Calculated properties

Task: estimate the PET-OMat-S (machine-learned potential) result for CuHg2AlSe4 (space group I-42m).
Answer: energy of formation -0.40 eV/atom

Q: What does HSE06 hybrid DFT give for MnNiGe (space group P63/mmc) (remark: doubtful: it includes the strain energy of another functional's geometry)?
A: The energy of formation is -0.25 eV/atom.

Q: What does HSE06+D3(BJ) give for TaHf2Se6 (space group C2/m) (remark: doubtful: it includes the strain energy of another functional's geometry)?
A: The energy of formation is -1.26 eV/atom.

Task: estimate the MACE-MPA-0 (machine-learned potential) result for Ni3Zn3Ga2 (space group Pmmm).
Answer: energy of formation -0.23 eV/atom

Q: What does DFT (PBEsol) give for V2MnIr9 (space group P4/mmm) (remark: not the ground state)?
A: The energy of formation is -0.38 eV/atom.

Task: estimate the rVV10 result for C14H12N2S4 (space group P-1).
Answer: energy of formation -0.05 eV/atom

Q: What does r2SCAN meta-GGA give for KCuC2N2 (space group R-3m)?
A: The energy of formation is -0.13 eV/atom.

Task: estimate the PET-MAD-S 1.6 (machine-learned potential) result for SrScF5 (space group Immm).
Answer: energy of formation -4.24 eV/atom

Q: What does r2SCAN meta-GGA give for Y8CoAg2 (space group C2/m)?
A: The energy of formation is -0.13 eV/atom.

Task: estimate the r2SCAN+D3(BJ) result for Hf3SnS7Se (space group P3m1).
Answer: energy of formation -1.52 eV/atom

Q: What does r2SCAN+rVV10 give for GaGeTe3 (space group P-31m)?
A: The energy of formation is -0.15 eV/atom.

Task: estimate the r2SCAN meta-GGA result for NbCu2 (space group Immm).
Answer: energy of formation 0.12 eV/atom